Calculated properties

| formula | symmetry | theory | remark | result |
|---|---|---|---|---|
| CoSiN₂ | P6₃/mmc | MACE-MPA-0 (machine-learned potential) | - | G_Hill 51.34 GPa; E_VRH 142.8 GPa; elastic tensor component C11 224.3 GPa; elastic tensor component C12 158.3 GPa; elastic tensor component C13 238.5 GPa; elastic tensor component C33 551.6 GPa |
| BaWF₆ | R3̄m | DFT (PBEsol) | doubtful: it relaxed to a cell whose proportions differ from the given one's by over 8% | G_Hill 16.96 GPa; E_VRH 46.20 GPa; elastic tensor component C11 85.06 GPa; elastic tensor component C12 42.94 GPa; elastic tensor component C13 40.14 GPa; elastic tensor component C33 86.43 GPa |
| CsInS₂ | R3̄m | DFT (PBEsol) | - | G_Hill 22.09 GPa; E_VRH 57.25 GPa; elastic tensor component C11 73.45 GPa; elastic tensor component C12 35.07 GPa; elastic tensor component C13 28.41 GPa |
| Ga₂AlAs₃ | C222 | GFN1-xTB (tight binding) | - | G_Hill 28.46 GPa; E_VRH 73.57 GPa; Poisson's ratio ν_H in the Hill approximation 0.292; Vickers hardness (empirical model) 4.298 GPa; longitudinal sound speed in the polycrystalline material 4.560 km/s; transverse sound velocity v_t of the polycrystalline aggregate 2.470 km/s |
| Zn₂ScPd₂ | C2/m | MACE-MPA-0 (machine-learned potential) | - | G_Hill 21.60 GPa; E_VRH 59.79 GPa; Poisson's ratio ν_H in the Hill approximation 0.384; longitudinal sound speed in the polycrystalline material 3.809 km/s; transverse sound velocity v_t of the polycrystalline aggregate 1.655 km/s; Debye temperature Θ_D from the average sound velocity 219.2 K |
| ZrVC | C2/m | PET-OMAD-S (machine-learned potential) | - | G_Hill 76.05 GPa; E_VRH 196.2 GPa; Poisson's ratio ν_H in the Hill approximation 0.290; longitudinal sound speed in the polycrystalline material 6.395 km/s; transverse sound velocity v_t of the polycrystalline aggregate 3.479 km/s; Debye temperature Θ_D from the average sound velocity 484.3 K |
| MgRuZn | Imma | PET-OMat-S (machine-learned potential) | - | G_Hill 57.02 GPa; E_VRH 146.8 GPa; Poisson's ratio ν_H in the Hill approximation 0.288; longitudinal sound speed in the polycrystalline material 5.397 km/s; transverse sound velocity v_t of the polycrystalline aggregate 2.947 km/s; Debye temperature Θ_D from the average sound velocity 387.6 K |
| Cs₃SeO₄F | P4̄3m | SevenNet-0 (machine-learned potential) | - | G_Hill 9.03 GPa; E_VRH 23.61 GPa; elastic tensor component C11 30.82 GPa; elastic tensor component C12 15.21 GPa; elastic tensor component C44 9.95 GPa; Poisson's ratio ν_H in the Hill approximation 0.307 |
| ordered MgS₀.₅Se₀.₂₅Te₀.₂₅ | Cm | r2SCAN meta-GGA | - | G_Hill 41.95 GPa; E_VRH 102.5 GPa; Poisson's ratio ν_H in the Hill approximation 0.222; longitudinal sound speed in the polycrystalline material 5.617 km/s; transverse sound velocity v_t of the polycrystalline aggregate 3.359 km/s |
| ordered Mg₀.₂₅Zn₀.₇₅Se₀.₇₅Te₀.₂₅ | P3m1 | WC | - | G_Hill 22.00 GPa; E_VRH 58.36 GPa; elastic tensor component C11 87.57 GPa; elastic tensor component C12 42.98 GPa; elastic tensor component C13 34.84 GPa |
| Na₂MgZrS₄ | P2/m | SevenNet-l3i5 (machine-learned potential) | - | G_Hill 25.60 GPa; E_VRH 65.55 GPa; Poisson's ratio ν_H in the Hill approximation 0.281; longitudinal sound speed in the polycrystalline material 5.354 km/s; transverse sound velocity v_t of the polycrystalline aggregate 2.957 km/s; Debye temperature Θ_D from the average sound velocity 358.2 K |
| Ca₅MgSe₆ | Cm | MACE-MPA-0 (machine-learned potential) | - | G_Hill 5.76 GPa; E_VRH 16.29 GPa; maximum phonon frequency at Γ (simulation cell) 230.6 cm⁻¹; excess enthalpy over a mechanical mixture of F4̄3m MgSe and F4̄3m CaSe 13.74 meV per atom; Poisson's ratio ν_H in the Hill approximation 0.413; longitudinal sound speed in the polycrystalline material 3.738 km/s |
| ordered Mg₀.₂₅Hg₀.₂₅Zn₀.₅O | P3m1 | DFT (PBEsol) | - | G_Hill 21.88 GPa; E_VRH 61.90 GPa; elastic tensor component C11 153.1 GPa; elastic tensor component C12 95.69 GPa; elastic tensor component C13 96.61 GPa; elastic tensor component C33 213.2 GPa |
| Sb4O4SeS | Pm | MACE-MPA-0+D3(BJ) (machine-learned potential) | - | G_Hill 10.02 GPa; E_VRH 26.58 GPa; maximum phonon frequency at Γ (simulation cell) 538.0 cm⁻¹; Poisson's ratio ν_H in the Hill approximation 0.326 |
| ordered Sn₀.₅Si₂.₅N₄ | Pm | PET-MAD-S 1.6 (machine-learned potential) | - | G_Hill 95.11 GPa; E_VRH 244.6 GPa; maximum phonon frequency at Γ (simulation cell) 1096 cm⁻¹; excess enthalpy over a mechanical mixture of P63/m Si₃N₄ and P63/m Sn₃N₄ 93.40 meV per atom; Poisson's ratio ν_H in the Hill approximation 0.286; Vickers hardness (empirical model) 14.36 GPa |
| HfPdSi | Pnma | r2SCAN meta-GGA | - | G_Hill 101.4 GPa; E_VRH 256.8 GPa; Poisson's ratio ν_H in the Hill approximation 0.266; longitudinal sound speed in the polycrystalline material 5.421 km/s; transverse sound velocity v_t of the polycrystalline aggregate 3.059 km/s; Debye temperature Θ_D from the average sound velocity 402.1 K |
| SrCaMgPAs | Cmc2₁ | MACE-MPA-0 (machine-learned potential) | - | G_Hill 29.59 GPa; E_VRH 73.24 GPa; Poisson's ratio ν_H in the Hill approximation 0.238; longitudinal sound speed in the polycrystalline material 5.092 km/s; transverse sound velocity v_t of the polycrystalline aggregate 2.987 km/s; Debye temperature Θ_D from the average sound velocity 333.5 K |
| Zr8Co3Ni | P422 | PET-OMat-S (machine-learned potential) | - | G_Hill 15.96 GPa; E_VRH 45.57 GPa; maximum phonon frequency at Γ (simulation cell) 211.2 cm⁻¹; excess enthalpy over a mechanical mixture of I4/mcm Zr₂Co and I4/mcm Zr₂Ni 2.000 meV per atom; Poisson's ratio ν_H in the Hill approximation 0.428; longitudinal sound speed in the polycrystalline material 4.188 km/s |
| NbMoGe₂ | P3m1 | PET-OMat-S (machine-learned potential) | - | G_Hill 54.90 GPa; E_VRH 148.5 GPa; elastic tensor component C11 184.6 GPa; elastic tensor component C12 146.4 GPa; elastic tensor component C13 152.5 GPa; elastic tensor component C33 273.7 GPa |
| ordered Mg₀.₅Zn₀.₂₅Cd₀.₂₅Te | Pm | SevenNet-l3i5 (machine-learned potential) | - | G_Hill 12.75 GPa; E_VRH 34.17 GPa; maximum phonon frequency at Γ (simulation cell) 238.8 cm⁻¹; excess enthalpy over a mechanical mixture of Pmn21 MgCdTe₂ and Pmn21 MgZnTe₂ 3.039 meV per atom; Poisson's ratio ν_H in the Hill approximation 0.341; longitudinal sound speed in the polycrystalline material 3.413 km/s |
| InBiCl₆ | P312 | BEEF-vdW | - | G_Hill 4.56 GPa; E_VRH 12.14 GPa; elastic tensor component C11 29.19 GPa; elastic tensor component C12 14.32 GPa; elastic tensor component C13 2.96 GPa |
| Fe₅Rh | C2/m | MACE-MPA-0 (machine-learned potential) | - | G_Hill 83.39 GPa; E_VRH 218.0 GPa; Poisson's ratio ν_H in the Hill approximation 0.307; longitudinal sound speed in the polycrystalline material 5.948 km/s; transverse sound velocity v_t of the polycrystalline aggregate 3.140 km/s; Debye temperature Θ_D from the average sound velocity 450.3 K |
| BaSrAuP | F4̄3m | MACE-MPA-0 (machine-learned potential) | - | G_Hill 17.60 GPa; E_VRH 45.07 GPa; elastic tensor component C11 70.50 GPa; elastic tensor component C12 16.15 GPa; elastic tensor component C44 13.06 GPa; Poisson's ratio ν_H in the Hill approximation 0.281 |
| CuAl2-type Ta₂Ni | - | PET-OMAD-S (machine-learned potential) | - | G_Hill 70.21 GPa; E_VRH 188.7 GPa; elastic tensor component C11 307.0 GPa; elastic tensor component C12 156.7 GPa; elastic tensor component C13 143.0 GPa; elastic tensor component C33 309.6 GPa |
| KMgCuSe2 | P2/c | DFT (PBEsol) | - | G_Hill 8.16 GPa; E_VRH 21.54 GPa; Poisson's ratio ν_H in the Hill approximation 0.320; longitudinal sound speed in the polycrystalline material 2.884 km/s; transverse sound velocity v_t of the polycrystalline aggregate 1.483 km/s |
| Sn₃S₅Te | P31m | rVV10 | - | G_Hill 17.70 GPa; E_VRH 45.24 GPa; elastic tensor component C11 99.46 GPa; elastic tensor component C12 30.74 GPa; elastic tensor component C13 18.44 GPa |
| TaB₄ (tantalum tetraboride) | P6₃/mmc | SevenNet-l3i5 (machine-learned potential) | - | G_Hill 136.6 GPa; E_VRH 352.4 GPa; elastic tensor component C11 426.4 GPa; elastic tensor component C12 138.3 GPa; elastic tensor component C13 167.9 GPa; elastic tensor component C33 831.4 GPa |
| RbLiHgF₆ | P312 | PET-MAD-S 1.6 (machine-learned potential) | - | G_Hill 9.63 GPa; E_VRH 25.82 GPa; elastic tensor component C11 40.98 GPa; elastic tensor component C12 22.97 GPa; elastic tensor component C13 18.46 GPa; elastic tensor component C33 41.42 GPa |
| VTaP₂ | Imm2 | PET-MAD-S 1.6 (machine-learned potential) | - | G_Hill 109.0 GPa; E_VRH 272.2 GPa; Poisson's ratio ν_H in the Hill approximation 0.248; longitudinal sound speed in the polycrystalline material 6.229 km/s; transverse sound velocity v_t of the polycrystalline aggregate 3.605 km/s; Debye temperature Θ_D from the average sound velocity 488.1 K |
| NiCu₂Al | P4/mmm | PET-OMat-S (machine-learned potential) | - | G_Hill 61.29 GPa; E_VRH 162.0 GPa; elastic tensor component C11 191.6 GPa; elastic tensor component C12 143.5 GPa; elastic tensor component C13 121.9 GPa; elastic tensor component C33 201.6 GPa |
| CdZn2Se2Te | P3m1 | DFT (PBEsol) | - | G_Hill 20.19 GPa; E_VRH 53.78 GPa; elastic tensor component C11 81.25 GPa; elastic tensor component C12 37.22 GPa; elastic tensor component C13 35.65 GPa; elastic tensor component C33 102.2 GPa |
| RbAlGeBr6 | P312 | PET-OMat-S (machine-learned potential) | - | G_Hill 5.28 GPa; E_VRH 14.03 GPa; elastic tensor component C11 26.55 GPa; elastic tensor component C12 16.24 GPa; elastic tensor component C13 7.15 GPa; elastic tensor component C33 16.43 GPa |